At the r2SCAN+D4 level, Bi(TeO3)F in No. 4 shows a calculated density of 7.32 g/cm3 and a formation energy with respect to competing phases of 8 meV per atom.
At the r²SCAN level, Ca2MgAl3 in No. 166 shows a calculated density of 2.27 g/cm3, a formation energy with respect to competing phases of 25 meV per atom, a cohesive energy (E_coh) of 3.06 eV atom⁻¹ and a total DOS at the Fermi energy of 0.48 per eV per atom.